Computed values

Task: estimate the PBE result for WReS3Se in P3m1.
Answer: net magnetic moment μ 0.06 μ_B/atom

Task: estimate the r2SCAN result for tetragonal NiNaKF4 in P4/mmm, No. 123.
Answer: net magnetic moment μ 0.00 μ_B/atom

Q: What does PBEsol give for PbRu2ZrO6 in P4/mmm?
A: The net magnetic moment μ is 0.10 μ_B/atom.

Task: estimate the AM05 result for a nanosheet of SnVS2Se2 (uniaxial strain of +1.5% in the sheet plane, transverse to the shortest primitive vector).
Answer: net magnetic moment μ 0.13 μ_B/atom